Calculated properties

PbV₃O₆(PO₄) (P2₁/c) by r2SCAN+U -> E_form -2.34 eV atom⁻¹